- one nitrogen atom introduced into the amorphous W4N structure, one cell, deepest site, nearby atoms: W (2.03, 2.06, 2.13, 2.14, 2.16 Å), ZPE omitted: DFT (r2SCAN) (remark: not checked against measurements; a learned potential made the glass) solution energy at the most stable site (per atom, from N2 gas) -1.37 eV
- InGaZnO4 (amorphous), O atom (bonded to 1 In, 1 Ga and 1 Zn; 3.39 Å from the defect) at an O vacancy holding one H (charge -1; as H on metal; the missing O was bonded to 3 In; nearest metals In at 1.7 Å, In at 1.8 Å, In at 2.2 Å, Zn at 3.1 Å and In at 3.2 Å): LAK on r2SCAN geometries (remark: such values missed their lab check; a learned potential made the glass; it may ionize in a larger cell; metals trap two of the electrons, and in HSE06 such forms are almost never as stable as charge +1) quadrupole coupling C_Q of ¹⁷O 3.97 MHz
- Ga2O3 (amorphous), Ga atom (neighbours O at 1.82, 1.88 and 1.92 Å; H at 1.54 Å; nearest metal Ga at 3.15 Å; 1.54 Å from the defect) at an O vacancy holding one H (charge -1; as H on metal; the missing O was bonded to 3 Ga; nearest metals Ga at 1.7 Å, Ga at 1.9 Å, Ga at 2.1 Å, Ga at 3.1 Å and Ga at 3.3 Å): LAK ΔSCF on r2SCAN geometries (remark: not checked against measurements; a learned potential made the glass; metals trap two of the electrons; includes a lasting rearrangement of the glass; without the cell's charged background, about 0.2 eV higher per unit of positive charge) core-level Ga 2p binding-energy shift (relative to its element's mean in the defect-free film) -0.38 eV
- Zr(11-20) surface [P6_3/mmc], slab thickness 16.2 Å, 1×1 surface unit cell, geometry optimized, interplanar distance at the cut 1.62 Å, uppermost Zr atom: DFT (r2SCAN) (remark: r2SCAN probably overstates the clean faces' magnetism) outward displacement from the bulk site -0.15 Å, lateral displacement from the bulk site 0.14 Å, shortest Zr-Zr distance 3.031 Å